With PBEsol, we obtain for HfTaPb₅Te in P4/nmm a spin polarisation of the current, negative for the minority spin of 0.0 % and a difference between the highest and the lowest plasma frequency of 3.71 eV.

With r²SCAN with independent particles and G0W0's gap, we obtain for NaLi₂LaAs₂ in P3̄m1 an electronic permittivity by independent particles of 9.13.

Calculations on Rb₄AuCl₃ in P4/mmm with r²SCAN with spin-orbit coupling yield a spin splitting at the valence edge in r2SCAN of 0.000 meV, a Rashba coefficient of the valence edge in r2SCAN of 0.00 eV Å, a spin splitting at the conduction edge in r2SCAN of 0.000 meV, a Rashba coefficient of the conduction edge in r2SCAN of 0.00 eV Å and a valley splitting of the valence edge in r2SCAN of 0.000 meV.

Calculations on antiperovskite Li₃OBr with r²SCAN+rVV10 yield a calculated band gap of 5.13 eV.